Computed values

Crystal  Symmetry  Case  Functional  Remark  Result
LiLuPdSn  F-43m  -  GGA-PBEsol  -  atomic volume 17.8 A^3/atom
Li2HgBr4  I-42m  pressurized to 0.5 GPa  r2SCAN+D4  -  atomic volume 27.6 A^3/atom
PbTiF6  Fm-3m  -  r²SCAN  -  min. optical phonon freq. at Γ (imag. as negative) -26.05 1/cm
GaVO4  Cmcm  -  GGA-PBEsol  without LO-TO splitting  maximum zone-center phonon frequency (no LO-TO splitting) 947 1/cm